CdO in F-43m; r2SCAN; mean net atomic charge of Cd from Bader analysis: 1.20 e; mean net atomic charge of O from Bader analysis: -1.20 e
Li2SrPbBr6 in R3; r²SCAN+rVV10; mean net atomic charge of Li from Bader analysis: 0.91 e; mean net atomic charge of Sr from Bader analysis: 1.60 e; mean net atomic charge of Pb from Bader analysis: 1.23 e; mean net atomic charge of Br from Bader analysis: -0.78 e
Ti3CrLi4S8 in No. 8; r2SCAN; mean net atomic charge of Li from Bader analysis: 0.90 e; mean net atomic charge of Cr from Bader analysis: 1.42 e; mean net atomic charge of Ti from Bader analysis: 1.72 e; mean net atomic charge of S from Bader analysis: -1.28 e
Al3Pt2Ba in No. 63; r2SCAN; mean net atomic charge of Ba from Bader analysis: 1.13 e; mean net atomic charge of Pt from Bader analysis: -2.79 e; mean net atomic charge of Al from Bader analysis: 1.48 e
HfSc2K2S6 in No. 12; r2SCAN; mean net atomic charge of K from Bader analysis: 0.83 e; mean net atomic charge of Sc from Bader analysis: 1.89 e; mean net atomic charge of Hf from Bader analysis: 2.28 e; mean net atomic charge of S from Bader analysis: -1.29 e
WCo6Al5 in Cmmm; r2SCAN; mean net atomic charge of W from Bader analysis: 0.25 e; mean net atomic charge of Co from Bader analysis: -1.66 e; mean net atomic charge of Al from Bader analysis: 1.95 e
Au2Ba3 in No. 166; r²SCAN+rVV10; mean net atomic charge of Ba from Bader analysis: 0.95 e; mean net atomic charge of Au from Bader analysis: -1.42 e
GaLa2Sb4 in No. 115; r²SCAN+rVV10; mean net atomic charge of La from Bader analysis: 1.49 e; mean net atomic charge of Ga from Bader analysis: 0.09 e; mean net atomic charge of Sb from Bader analysis: -0.77 e